[HSE06 on r²SCAN geometries] low-density a-InGaZnO4 (ρ = 5.53 g/cm³), Ga atom (bonded to 4 O at 1.79 to 1.90 Å), pristine, quenched model 3 (remark: such values missed their lab check; a learned potential made the glass): quadrupole coupling C_Q of ⁷¹Ga = -17.6 MHz
[HSE06 on r²SCAN geometries] Ga2O3 in the amorphous state, Ga atom (bonded to 4 O; 3.55 Å from the defect) at an O vacancy holding one H (charge -1; as H on metal; the missing O was bonded to 4 Ga; nearest metals Ga at 1.9 Å, Ga at 2.1 Å, Ga at 2.2 Å, Ga at 2.3 Å and Ga at 3.2 Å) (remark: such values missed their lab check; a learned potential made the glass; metals trap two of the electrons, and in HSE06 such forms are almost never as stable as charge +1): quadrupole coupling C_Q of ⁷¹Ga = -18.5 MHz
[LAK on r²SCAN geometries] amorphous InGaZnO_x (In/Ga/Zn molar ratio 2/3/1), Ga atom (bonded to 4 O; 3.60 Å from the defect) at interstitial H (charge +1; as a hydroxyl; nearest metals Ga at 2.4 Å, In at 2.4 Å, Zn at 2.5 Å, Ga at 2.6 Å and Ga at 2.9 Å) (remark: such values missed their lab check; a learned potential made the glass): quadrupole coupling C_Q of ⁷¹Ga = -9.9 MHz
[LAK on r²SCAN geometries] amorphous InGaZnO_x (In/Ga/Zn molar ratio 3/1/1), Ga atom (bonded to 4 O; 2.91 Å from the defect) at an O vacancy holding two H (charge 0; as two H on metals; the missing O was bonded to 2 In and 2 Zn; nearest metals Zn at 1.9 Å, In at 2.2 Å, Zn at 2.5 Å, In at 2.5 Å and Zn at 3.0 Å) (remark: such values missed their lab check; a learned potential made the glass): quadrupole coupling C_Q of ⁷¹Ga = -20.7 MHz